DFT results

GGA-PBEsol run on Ta₃ZrW₂ [P4/mmm], under uniaxial strain of +3% in the [001] direction finished: lowest Γ-point phonon frequency excluding acoustic modes (imaginary reported as negative) = 63.37 cm⁻¹
GGA-PBEsol run on MoNi₂ [Immm], lattice fixed to that of MoPt₂ finished: lowest Γ-point phonon frequency excluding acoustic modes (imaginary reported as negative) = 100.2 cm⁻¹
GGA-PBEsol run on CsKPbF₆ [P312] finished: lowest Γ-point phonon frequency excluding acoustic modes (imaginary reported as negative) = 24.25 cm⁻¹, relative permittivity εr (electronic contribution, averaged over directions) = 2.018, mean long-wavelength refractive index = 1.420, signed birefringence (nε − nω) = -0.024
PET-OMat-S (machine-learned potential) run on Ti₂As [I4/mmm] finished: lowest Γ-point phonon frequency excluding acoustic modes (imaginary reported as negative) = 113.9 cm⁻¹
GGA-PBEsol run on TiWCN [I4₁md] finished: lowest Γ-point phonon frequency excluding acoustic modes (imaginary reported as negative) = 89.45 cm⁻¹
r²SCAN run on RuPtZnAl [F4̄3m] finished: lowest Γ-point phonon frequency excluding acoustic modes (imaginary reported as negative) = 174.3 cm⁻¹, electron-phonon coupling constant λ = 0.116, mean free path of electrons at room temperature = 32.46 nm
rVV10 run on Na₂RuI₆ [R3̄] finished: lowest Γ-point phonon frequency excluding acoustic modes (imaginary reported as negative) = 32.22 cm⁻¹
GGA-PBEsol run on In₃Ga₂Tl₂P₇ [R3m] finished: lowest Γ-point phonon frequency excluding acoustic modes (imaginary reported as negative) = 25.74 cm⁻¹
r²SCAN run on NbSi₅C₆ [P3m1] finished: lowest Γ-point phonon frequency excluding acoustic modes (imaginary reported as negative) = 39.97 cm⁻¹
r²SCAN run on Hf₂NbSn [P4/mmm] finished: lowest Γ-point phonon frequency excluding acoustic modes (imaginary reported as negative) = 97.89 cm⁻¹
SG4 run on NiB₄ [R3̄m] finished: lowest Γ-point phonon frequency excluding acoustic modes (imaginary reported as negative) = 292.8 cm⁻¹
GGA-PBEsol run on Pt₆AuSb [Fm3̄m] finished: lowest Γ-point phonon frequency excluding acoustic modes (imaginary reported as negative) = 25.83 cm⁻¹
PET-OMAD-S (machine-learned potential) run on full-Heusler YPd₂Sn finished: lowest Γ-point phonon frequency excluding acoustic modes (imaginary reported as negative) = 69.58 cm⁻¹
GGA-PBEsol run on Zr₃N₂ [R3̄m], at a pressure of 3 GPa finished: lowest Γ-point phonon frequency excluding acoustic modes (imaginary reported as negative) = 95.49 cm⁻¹
GGA-PBEsol run on Mg2La3In [Cmmm] finished: lowest Γ-point phonon frequency excluding acoustic modes (imaginary reported as negative) = 17.63 cm⁻¹, electron-phonon coupling constant λ = 0.884, mean free path of electrons at room temperature = 2.123 nm
r²SCAN run on BaIr2Cu [R3m] finished: lowest Γ-point phonon frequency excluding acoustic modes (imaginary reported as negative) = 48.61 cm⁻¹
DFT-LDA run on rhombohedral diantimony tritelluride [R3̄m] finished: lowest Γ-point phonon frequency excluding acoustic modes (imaginary reported as negative) = 52.58 cm⁻¹
GGA-PBEsol run on Ga₄BP₄Sb [R3m], at a pressure of 3 GPa finished: lowest Γ-point phonon frequency excluding acoustic modes (imaginary reported as negative) = 35.73 cm⁻¹
HISS run on LaScGa₂ [P4/mmm] finished: lowest Γ-point phonon frequency excluding acoustic modes (imaginary reported as negative) = 86.35 cm⁻¹
PET-OMAD-S (machine-learned potential) run on Pt₅Ga [Cmmm] finished: lowest Γ-point phonon frequency excluding acoustic modes (imaginary reported as negative) = 89.93 cm⁻¹
PET-OMat-S (machine-learned potential) run on Ta₃Sc₂Zn [P4/mmm] finished: lowest Γ-point phonon frequency excluding acoustic modes (imaginary reported as negative) = 48.00 cm⁻¹
DFT-LDA run on Cs₂KCoH₆ [Fm3̄m] finished: lowest Γ-point phonon frequency excluding acoustic modes (imaginary reported as negative) = 74.12 cm⁻¹
HSE run on MgZnSi₂Sb₃P [P1], under uniaxial strain of +1.6% in the [001] direction finished: lowest Γ-point phonon frequency excluding acoustic modes (imaginary reported as negative) = 63.24 cm⁻¹
GGA-PBEsol run on Al₆P₅As [P4̄m2], under uniaxial strain of -0.8% in the [001] direction finished: lowest Γ-point phonon frequency excluding acoustic modes (imaginary reported as negative) = 76.79 cm⁻¹, κl,avg (300 K) = 41.84 W m⁻¹ K⁻¹, lattice thermal conductivity perpendicular to the c axis at room temperature = 48.13 W m⁻¹ K⁻¹, c-axis phonon thermal conductivity κph at room temperature = 29.26 W m⁻¹ K⁻¹, lattice thermal conductivity (κxx + κyy + κzz)/3 at room temperature with one isotope per element = 41.84 W m⁻¹ K⁻¹
MACE-MPA-0 (machine-learned potential) run on Sr₂InO₃H [I4mm] finished: lowest Γ-point phonon frequency excluding acoustic modes (imaginary reported as negative) = -61.64 cm⁻¹
DFT-LDA run on SrMg₂Y [Fm3̄m] finished: lowest Γ-point phonon frequency excluding acoustic modes (imaginary reported as negative) = 120.4 cm⁻¹
SevenNet-0 (machine-learned potential) run on BaCaBiTaO6 [Cm], on the lattice of BaSrBiTaO6 finished: lowest Γ-point phonon frequency excluding acoustic modes (imaginary reported as negative) = -67.40 cm⁻¹
PET-OMat-S (machine-learned potential) run on CaPdGa2Si [Imm2] finished: lowest Γ-point phonon frequency excluding acoustic modes (imaginary reported as negative) = 59.80 cm⁻¹
r²SCAN run on Al₄GeHfO₁₀ [Amm2], at a pressure of 5 GPa finished: lowest Γ-point phonon frequency excluding acoustic modes (imaginary reported as negative) = 127.3 cm⁻¹
rVV10 run on HfTiSnS6 [R3] finished: lowest Γ-point phonon frequency excluding acoustic modes (imaginary reported as negative) = 47.33 cm⁻¹
GGA-PBEsol run on CaYSi₂ [Amm2] finished: lowest Γ-point phonon frequency excluding acoustic modes (imaginary reported as negative) = 155.8 cm⁻¹, electron-phonon coupling constant λ = 0.292, mean free path of electrons at room temperature = 6.345 nm
vdW-DF-cx run on rutile-type iridium(IV) oxide, under uniaxial strain of +2% in the [100] direction finished: lowest Γ-point phonon frequency excluding acoustic modes (imaginary reported as negative) = 155.8 cm⁻¹